Computed values

compound	case	theory	remark	thermochemical threshold energy at 0 K [eV]
gas-phase dissociative electron attachment e⁻ + PtMe3(NH2) → PtMe2(NH2) + CH3⁻	-	ωB97M-V//ωB97X-D3(BJ)	not checked against measurements	1.93
gas-phase ion-pair formation e⁻ + SbCl3(PMe3) → SbCl2(PMe3)⁺ + Cl⁻ + e⁻	-	B2GP-PLYP-D3(BJ)//ωB97X-D3(BJ)	not checked against measurements	5.61
the gas-phase dissociative ionization e⁻ + LaCp2(SH) → LaCp(SH)⁺ + Cp + 2 e⁻	-	B2GP-PLYP-D3(BJ)//ωB97X-D3(BJ)	not checked against measurements	9.65
gas-phase dissociative electron attachment e⁻ + Nb(O)Et3 → Nb(O)Et2⁻ (rearranged) + C2H5	-	B2GP-PLYP-D3(BJ)//ωB97X-D3(BJ)	not checked against measurements; a ground state's spin is unsure	2.03
gas-phase ion-pair formation e⁻ + Mg(OH)(dmap) → Mg(dmap)⁺ + OH⁻ + e⁻	dmap: 1-dimethylamino-2-propoxo	PBE0-D3(BJ)//ωB97X-D3(BJ)	not checked against measurements	9.03
the gas-phase dissociative ionization e⁻ + Ti(SiMe3)(OMe)3 → Ti(OMe)3 + SiMe3⁺ + 2 e⁻	-	PBE0-D3(BJ)//ωB97X-D3(BJ)	not checked against measurements	8.19
gas-phase ion-pair formation e⁻ + ScPhCl2 → ScCl2⁺ + Ph⁻ + e⁻	-	ωB97M-V//ωB97X-D3(BJ)	not checked against measurements	9.47
the gas-phase dissociative electron attachment e⁻ + HfCl3(NCO) → HfCl3⁻ + NCO	-	CCSD(T)//ωB97X-D3(BJ)	not checked against measurements	4.00